[HSE06 on r2SCAN+rVV10 geometries] cerium-doped ZrO2, antipolar orthorhombic phase (Pbca), dopant concentration 12.5% of cation sites, stress-free, one quasi-random Zr28Ce4O64 cell (remark: not checked against measurements): energy relative to the polar Pca21 phase = 1.9 meV per formula unit
[r2SCAN] antipolar orthorhombic ZrO2 (Pbca) with 3.12% of the cations replaced by Gd and 1.56% of the anions by F, stress-free, one quasi-random Zr31GdO63F cell (remark: not checked against measurements): energy relative to the polar Pca21 phase = -8.6 meV per formula unit
[r2SCAN] antipolar orthorhombic (Pbca) HfO2 with Y on 12.5% of the cation sites and Nb on 12.5% of the cation sites, stress-free, one quasi-random Hf24Y4Nb4O64 cell (remark: not checked against measurements): energy relative to the polar Pca21 phase = -10.0 meV per formula unit
[r2SCAN] antipolar orthorhombic (Pbca) Hf0.5Zr0.5O2 with Gd on 3.12% of the cation sites, Ga on 3.12% of the cation sites and compensating vacancies on 1.56% of the O sites, stress-free, one quasi-random Hf15Zr15GdGaO63 cell (remark: not checked against measurements): energy relative to the polar Pca21 phase = -11.2 meV per formula unit
[PBEsol] tetragonal (P42/nmc) ZrO2 with Ce on 6.25% of the cation sites, with the dopants filling adjacent cation planes in turn, normal to the polar phase's b axis, stress-free, Zr30Ce2O64 cell (remark: the same calculation in r2SCAN+rVV10 missed its lab check): energy relative to the polar Pca21 phase = 15.5 meV per formula unit
[LDA] monoclinic P21/c ZrO2 with 6.25% La substitution on the cation sublattice and, on the O sublattice, 1.56% charge-compensating plus 1.56% uncompensated vacancies, stress-free, one quasi-random Zr30La2O62 cell (remark: not checked against measurements): energy relative to the polar Pca21 phase = -11.5 meV per formula unit
[PBEsol] neodymium-doped tetragonal ZrO2 (space group P42/nmc) with Nd on 12.5% of its cation sites and compensating vacancies on 3.12% of its O sites, stress-free, one quasi-random Zr28Nd4O62 cell (remark: the same calculation in r2SCAN+rVV10 missed its lab check; the polar phase is strongly distorted): energy relative to the polar Pca21 phase = -28.7 meV per formula unit
[r2SCAN+rVV10] non-polar orthorhombic (Pbcn) Hf0.5Zr0.5O2 with Ta on 3.12% of the cation sites and N on 1.56% of the anion sites, stress-free, one quasi-random Zr16Hf15TaO63N cell (remark: not checked against measurements): energy relative to the polar Pca21 phase = 83.5 meV per formula unit
[PBEsol] HfO2 in the orthorhombic Pbcn structure with 6.25% Lu and 6.25% Nb substitution on the cation sublattice, stress-free, one quasi-random Hf28Lu2Nb2O64 cell (remark: not checked against measurements): energy relative to the polar Pca21 phase = 58.8 meV per formula unit
[HSE06 on r2SCAN+rVV10 geometries] antipolar Pbca phase of HfO2 with 3.12% of the cations replaced by Y, another 3.12% by Gd and 1.56% of the O atoms removed for charge compensation, stress-free, one quasi-random Hf30YGdO63 cell (remark: not checked against measurements): energy relative to the polar Pca21 phase = -8.6 meV per formula unit
[r2SCAN+rVV10] yttrium- and fluorine-doped tetragonal HfO2 (space group P42/nmc) with Y on 6.25% of the cation sites and F on 3.12% of the anion sites, stress-free, one quasi-random Hf30Y2O62F2 cell (remark: this method missed its lab check; the tetragonal cell is distorted, and is tetragonal only on average): energy relative to the polar Pca21 phase = 69.1 meV per formula unit
[r2SCAN] tin-doped ZrO2, antipolar orthorhombic phase (Pbca), dopant concentration 3.12% of cation sites, stress-free, one quasi-random Zr31SnO64 cell (remark: not checked against measurements): energy relative to the polar Pca21 phase = -8.8 meV per formula unit
[LDA] Gd,Ti-codoped t-HfO2 (P42/nmc) with 6.25% Gd and 3.12% Ti on the cation sublattice and 1.56% of O sites vacant for charge compensation, stress-free, one quasi-random Hf29Gd2TiO63 cell (remark: the same calculation in r2SCAN+rVV10 missed its lab check): energy relative to the polar Pca21 phase = 10.7 meV per formula unit
[r2SCAN+rVV10] antipolar orthorhombic (Pbca) HfO2 with Mo on 12.5% of the cation sites and compensating vacancies on 6.25% of the cation sites, stress-free, one quasi-random Hf26Mo4O64 cell (remark: not checked against measurements): energy relative to the polar Pca21 phase = 7.3 meV per formula unit
[r2SCAN+rVV10] aluminum-doped tetragonal ZrO2 (space group P42/nmc) with Al on 6.25% of its cation sites and compensating vacancies on 1.56% of its O sites, stress-free, one quasi-random Zr30Al2O63 cell (remark: this method missed its lab check): energy relative to the polar Pca21 phase = -1.9 meV per formula unit
[r2SCAN] antipolar orthorhombic (Pbca) Hf0.5Zr0.5O2 doped with 18.8 cat.% Lu, charge-compensated by oxygen vacancies on 4.69% of the O sites, stress-free, one quasi-random Hf13Zr13Lu6O61 cell (remark: not checked against measurements; the polar phase is strongly distorted; a more distorted form of the stress-free antipolar phase is lower): energy relative to the polar Pca21 phase = -13.9 meV per formula unit